First-principles data

| formula | space group | system | functional | remark | result |
|---|---|---|---|---|---|
| trigonal Pb3S2Se | P-3m1, trigonal | - | r²SCAN | - | E_f -0.7 eV/atom |
| rhombohedral SnPb3Se4 | R-3m, rhombohedral | -3% biaxial strain in the (0001) plane | BEEF-vdW | without LO-TO splitting | highest phonon wavenumber at q = 0 (without LO–TO splitting) 155 cm^-1 |
| tetragonal Tl2MgSiSe4 | I-42m, tetragonal | on the lattice of MgTl2SiTe4 | GGA-PBEsol | without LO-TO splitting | highest phonon wavenumber at q = 0 (without LO–TO splitting) 390 cm^-1 |
| orthorhombic InYS3 | Pnma, orthorhombic | - | PET-OMat-S (machine-learned potential) | - | E_f -1.3 eV/atom |
| monoclinic Ag5Ba2AsSe5S | Cm, monoclinic | - | HSE | - | m_e* 0.50 m_0 |
| hexagonal AuLiBa2As2 | P-6m2, hexagonal | +1% biaxial strain in the (10-10) plane | HSE | - | ΔE vs. the undeformed cell 1.560 meV atom⁻¹; mean in-plane stress σ_∥ (positive = tensile) 0.896 GPa |
| hexagonal Tl2SrP2 | P63/mmc, hexagonal | - | LDA | - | E_f -0.4 eV/atom |
| trigonal MnBaCs2Br6 | P-3m1, trigonal | - | rSCAN | - | largest local magnetic moment (spin contribution) 4.561 Bohr magnetons |
| Hf2ZrS6 | Cm | - | r²SCAN | - | one-third of the trace of the high-frequency dielectric tensor 8.662; n_avg (long-wavelength limit, mean over directions) 2.943 |
| tetragonal ZnCu2Br4 | P-42m, tetragonal | - | PET-OMAD-S (machine-learned potential) | - | elastic constant C44 18.58 GPa; polycrystalline Poisson's ratio ν (Hill average) 0.314; longitudinal wave speed c_L in a polycrystal 2.947 km/s; polycrystalline transverse sound velocity 1.536 km/s; θ_D^el 176.6 K |
| rhombohedral ordered SnSe0.8Te0.2 | R-3m, rhombohedral | - | PET-MAD-S 1.6 (machine-learned potential) | - | lowest zone-centre optic mode frequency (negative when imaginary) -33.93 cm^-1 |
| wurtzite boron monophosphide | - | -3% biaxial strain in the (0001) plane, other dimensions held | r²SCAN | - | mean nearest-neighbor separation 1.911 Å; smallest first-neighbour distance of boron 1.911 Å; maximum distance from B to its first-shell neighbors 1.964 Å |